DFT results

Calculations on Cu1 Fe1 Zr3 in Fmmm, no. 69 with DFT (LDA) yield a near-Fermi-level density of states (DOS, window half-width ≈ 0.2 eV) of 1.026 states/eV per atom.
With DFT-PBEsol, we obtain for Ag9Cu in C2/m (-1% uniaxial strain along [001]) a near-Fermi-level density of states (DOS, window half-width ≈ 0.2 eV) of 0.254 states/eV per atom, an energy relative to the unstrained structure of 0.540 meV atom⁻¹ and a stress along the uniaxial loading direction (positive for tension) of -0.996 GPa.
Calculations on Fe1 Ga1 Ru1 in Cm, no. 8 with DFT-PBEsol (remark: not the ground state) yield an E_f of -0.11 eV per atom.
Calculations on Cd6 S4 Se1 Te1 in Cm, no. 8 with PET-OMat-S (machine-learned potential) yield a lowest zone-centre optic mode frequency (negative when imaginary) of 27.06 cm⁻¹.
With rev-vdW-DF2, we obtain for Pb2 Po2 S3 Sb2 in P-3m1, no. 164 (remark: doubtful: the gap is so narrow that the bands may be crossed or inverted) a computed lowest direct band-gap energy E_dir of 0.019 eV.
Calculations on SnCdS2 in R-3m (at 1.5 GPa) with DFT-r2SCAN yield a mean atomic volume of 22.1 Å3/atom.
With DFT-r2SCAN, we obtain for Al3 Au2 Hf3 Ir1 in P-62m, no. 189 an E_f of -0.83 eV per atom.
With DFT-HSE06, we obtain for MoV2N in P4/nmm a mean atomic volume of 11.4 Å3/atom.
With PET-OMat-S (machine-learned potential), we obtain for Li1 Pt1 V1 Zn1 in F-43m, no. 216 a bulk modulus B0 of 155 GPa.
Calculations on C1 Hf4 N3 in Cmmm, no. 65 with MS0 yield an E_f of -1.62 eV per atom.
With DFT-r2SCAN, we obtain for Hg4Zn4SeSTe6 in P1 (+3.6% biaxial strain in the (001) plane) a longest Se–X distance (X = first-shell neighbor) of 2.766 angstrom and an ε⊥ (normal to the (001) plane) of -3.126 %.
With DFT-PBEsol, we obtain for Fe1 Hf1 Mn1 Nb1 in F-43m, no. 216 a computed energy gap of 0.00 eV.
With optB88-vdW, we obtain for Co3 Re1 in P6_3/mmc, no. 194 (on the lattice of ReIr3) a spin polarization P close to the Fermi level of -0.95 % and a largest on-site spin moment of 0.759 μB.
With PBEsol+SOC, we obtain for Co1 Cu4 W1 in F-43m, no. 216 a near-Fermi-level density of states (DOS, window half-width ≈ 0.2 eV) of 0.579 states/eV per atom, a largest on-site spin moment of 0.819 μB and a largest magnitude of the atomic orbital moment μL of 0.079 μB.
Calculations on Al1 Cd1 Rh4 Ti1 Zn1 in P4mm, no. 99 (+2% uniaxial strain along [001]) with DFT-r2SCAN yield a unit cell dimension a of 4.273 angstrom, a unit cell dimension c of 12.62 angstrom, a ρ of 9.573 g/cm^3, a mean nearest-neighbour distance of 2.636 angstrom, a shortest Ti nearest-neighbour distance of 2.623 angstrom and a longest Ti–X distance (X = first-shell neighbor) of 3.272 angstrom.
With SOGGA, we obtain for Ce3 Co2 Zn2 in C2/m, no. 12 (at 9 GPa) a mean atomic volume of 16.8 Å3/atom.
With DFT-r2SCAN, we obtain for Cd5 Mg2 S5 Se2 in R3m, no. 160 a ρ of 5.422 g/cm^3, a mean nearest-neighbour distance of 2.712 angstrom, a unit cell dimension a of 3.857 angstrom, a unit cell dimension c of 66.24 angstrom and a mean distance d_avg of the 6 nearest atoms from the Cd site of 2.744 angstrom.
With DFT-PBEsol, we obtain for Cr1 F6 Li2 Na1 in R-3, no. 148 a largest on-site spin moment of 2.798 μB.
Calculations on As2 Cu3 La1 in P-3m1, no. 164 with DFT-HSE06 yield a computed energy gap of 0.00 eV.
Calculations on Cu2 Ga2 Hf1 Zr1 in P-6m2, no. 187 (P-6m2 order with 75% unlike pairs) with r²SCAN+rVV10 yield an E_f of -0.48 eV per atom.
Calculations on As2 Pb1 Si1 in I-42d, no. 122 (on the lattice of CdSiAs2) with vdW-DF-cx yield a near-Fermi-level density of states (DOS, window half-width ≈ 0.2 eV) of 0.230 states/eV per atom.
With DFT-PBEsol, we obtain for wurtzite-derived Mg2PN3 (-2.4% biaxial strain in the (100) plane) a harmonic mean of the directional hole effective masses of 1.133 mₑ, an energy relative to the unstrained structure of 11.03 meV atom⁻¹ and a mean biaxial stress (tension positive) of -6.647 GPa.
With DFT-r2SCAN, we obtain for Ge1 O4 Ti1 in Cm, no. 8 an E_f of -2.53 eV per atom.
Calculations on Fe5 Ir1 in Cmmm, no. 65 (at 5 GPa) with DFT-r2SCAN yield a mean atomic volume of 12.1 Å3/atom.